compound, case, theory, remark, energy relative to the mean of the two neighbouring charge states (positive if this form is never stable) [eV]
a-InGaZnO4 at a low density of 4.75 g/cm³, "O vacancy (charge +1; the missing O was bonded to 1 In and 2 Ga; nearest metals In at 1.8 Å, Ga at 1.8 Å, Ga at 2.8 Å, Ga at 3.2 Å and Zn at 3.6 Å)", hybrid DFT (HSE06), not checked against measurements; a learned potential made the glass, 0.33